Simulation summary

At the r2SCAN level, Sc₄CoCu₃ (P4/mmm, tetragonal) (ε_biax = -3.6% in the (001) plane, all other strains zero) shows a near-Fermi-level density of states (DOS, window half-width ≈ 0.2 eV) of 0.621 states/eV per atom, a spin polarisation near the Fermi level of 3.37 %, a m_L (most magnetic element) of 0.028 Bohr magnetons and an average in-plane stress (σ_xx + σ_yy)/2 (tensile > 0) of -8.950 GPa.

According to r2SCAN, SiGeO4 (I-4) has a median photon energy hν for optical transitions of 12.54 eV.